crystal & space group & case & theory & result \\
\hline
CsK$_2$TlCl$_4$ (cesium potassium thallium chloride) & P2/m & +0.5% (010) biaxial strain & LDA & hole effective mass (harmonic mean over directions) 1.388 m_0; strain energy 0.056 meV per atom; average in-plane stress (tensile positive) 0.186 GPa \\
AlAs$_2$Ga$_2$P & P3m1 & - & r2SCAN & hole effective mass (harmonic mean over directions) 0.227 m_0; isotropic shear modulus μ (Hill approximation) 48.98 GPa; Hill Young's modulus E$_H$ 121.8 GPa; C11 151.1 GPa; C12 50.92 GPa \\